{"compound": "AgAuAl2S4", "space_group": "I-4, tetragonal", "method": "PBEsol+D3", "remark": "doubtful: the cell and its end members may not have kept one structure", "energy of mixing from AgAlS2 and AuAlS2 in the I-42d structure [meV/atom]": 0.371}